Compound, Functional, Remark, ν_LO(Γ) [cm⁻¹]
spinel zinc gallium oxide, RPBE, the highest of several, 607